* LaNi2Si [R-3m], (11-20) surface, 4.0 Å film: PET-MAD-S 1.6 (machine-learned potential) surface energy σ 1.56 J/m2
* Pt3Au2Cu(100) [C2/m, #12], 17.0 Å thin film: PBE density of electronic states g(E) within roughly 0.2 eV on either side of the Fermi level 0.575 states/eV per atom